First-principles data

Calculations on the reaction [C2H5S]* + Ru(tmm)(CO)3 → [C2H5S]Ru(tmm)(CO)2* + CO (Ru(tmm)(CO)3 = tricarbonyl(trimethylenemethane)ruthenium) at a full inhibitor layer of ethanethiol (bound by EtSH → C2H5S* + ½ H2; 6.1 per nm²) on bare Cu(111) (1.48 nm² cell) with rev-vdW-DF2//r²SCAN+rVV10 (remark: not checked against measurements; from a constrained structure, not a true saddle; other bonds change too; the true top may be higher) yield a transition-state energy referenced to the reactants at infinite separation of 2.23 eV and a transition-state energy relative to the adsorbed state of 2.49 eV.